DFT results

a free-standing (010) film of 6 cation layers cut from polar orthorhombic (Pca21) ZrO2, polar axis c, 2×1 cell, bare, doped with 1 Sr for Zr and 1 O vacancy per 54 Å² cell, dopants in the second cation layer by one-shot HSE06 on r2SCAN+rVV10 orbitals and geometries (remark: not checked against measurements) → dopant solution energy (rocksalt SrO consumed, monoclinic ZrO2 formed) -0.082 eV per Sr
free-standing Hf0.5Zr0.5O2 slab (parent phase: monoclinic P21/c, orientation: (-111), cation layers: 6), Hf and Zr in alternate planes, with 2 H2O taken up on each face, doped with 1 Sr for Hf and 1 O vacancy per 44 Å² cell, dopants in the middle layers by PBEsol on r2SCAN+rVV10 geometries (remark: not checked against measurements) → dopant solution energy (rocksalt SrO consumed, monoclinic HfO2 formed) 1.490 eV per Sr